Formula  Case  Theory  Remark  Shortest Mo–Mo bond length [angstrom]  Longest Mo-Mo bond distance [angstrom]  Shortest Mo(surface)–Cl(adsorbate) bond length [angstrom]  Largest Mo(surface)–Cl(adsorbate) bond distance [angstrom]
uncovered (110) face of molybdenum  surface Mo atom (bonded to 10 Mo, and to 2 Cl of the adsorbate; 0.1 Å above the adsorbate-free surface's top heavy atom) beside reacted GaCl3 (split into Ga (on Mo) and 3 × Cl (on Mo)), surface concentration Γ = 0.89 nm⁻²  r²SCAN+rVV10  other products may be lower  2.70  3.15  2.59  2.60